DFT results

rev-vdW-DF2 gives HF adsorbed on Mo(110) precovered with 10.7 O per nm² (1.12 nm² cell) (remark: the layer has a lower arrangement that the search missed) a Bader charge on the adsorbate (net) of -0.01 e, a work function change upon adsorption, ΔΦ of -0.06 eV and a wavenumber of the stiffest harmonic adsorbate mode of 3086 cm⁻¹.

r2SCAN on r2SCAN+rVV10 geometries gives intact adsorbed SiMe3(NHSiMe3) on bare Ru(0001) (coverage 0.99 per nm²) (remark: at best metastable, as a reacted form is lower) a work function after adsorption of 4.01 eV.

PBE0-D3(BJ)//ωB97X-D3(BJ) predicts that the gas-phase ion-pair formation e⁻ + PCl2(NHMe) → PCl2⁻ + NHMe⁺ (rearranged) + e⁻ (remark: not checked against measurements) has a 0 K thermochemical threshold energy of 7.80 eV.

DLPNO-CCSD(T)/CBS//B3LYP-D4 plus ωB97M-V/SMD solvation with no outer waters and a literature proton hydration energy gives the aqueous protolytic equilibrium [Pd(NH2OH)(H2O)3]²⁺ ⇄ [Pd(NH2OH)(OH)(H2O)2]⁺ + H⁺ (ligand, in any protonation state: hydroxylamine) (remark: the same calculation in ωB97M-V/SMD missed its lab check; the method's mean absolute error on like measurements is 4.4 log units) a pKa (25 °C) of -2.5.

ωB97M-V/SMD//B3LYP-D4 predicts that Si–O bond cleavage in Si(OH)3-OSi(OH)3 (SiO2 cluster model) by HF with HCl in aqueous solution (associative route in 1 M pre-associated etchant with 3 extra explicit solvent waters) (remark: this method missed its lab check; in ωB97M-V/SMD it lies below a neighboring minimum, so is no barrier from that side) has a Gibbs free energy of the second transition state (H transfer) relative to the separated reactants at 25 °C of 24.3 kJ/mol.

ωB97X-D3(BJ) predicts that gaseous 1-C4F8⁻ (doublet, anion of: octafluoro-1-butene) has a minimum Hirshfeld atomic charge q(F) of -0.16 e, a Hirshfeld charge of the most positive fluorine atom of -0.09 e, a minimum Hirshfeld atomic charge q(C) of -0.21 e, a Hirshfeld charge of the most positive carbon atom of 0.17 e, a minimum Hirshfeld spin population on any F atom of 0.00 and a highest F Hirshfeld spin population of 0.08.

r2SCAN gives an O atom (bonded to 2 In, 1 Ga and 1 Zn; 3.64 Å from the defect) at an O vacancy (charge +2; the missing O was bonded to 2 In, 1 Ga and 1 Zn; nearest metals Zn at 2.1 Å, In at 2.5 Å, In at 2.5 Å, Ga at 2.7 Å and In at 3.5 Å) in amorphous indium gallium zinc oxide with an atomic ratio of In:Ga:Zn = 3:1:1 (remark: not checked against measurements; a learned potential made the glass; includes a lasting rearrangement of the glass; without the cell's charged background, about 0.2 eV higher per unit of positive charge; with the core hole its sign may differ) a ΔE_B(O 1s, initial state) with respect to the pristine-film O average of 0.30 eV and an initial-state contribution to the O 1s binding energy shift, referenced to the same atom with no defect present of 0.08 eV.

HSE06 predicts that B on Si's site in beta-Si3N4 (P63/m) (remark: the host's gap may be too narrow; not checked against measurements) has a (0/-1) acceptor level above the valence band of 0.80 eV and a (0/-1) acceptor level below the conduction band of 4.96 eV.